DFT results

According to detailed balance with unit sticking on optB88-vdW//rev-vdW-DF2, SiCl4 on δ-Ni2Si(100), Ni-terminated, in the b < a < c axis setting (remark: the same calculation in rev-vdW-DF2 missed its lab check on binding energies) has a log10(k_des/s⁻¹) at 200 °C of 6.4, a log10(k_des/s⁻¹) at 300 °C of 8.0 and a log10(k_des/s⁻¹) at 400 °C of 9.1.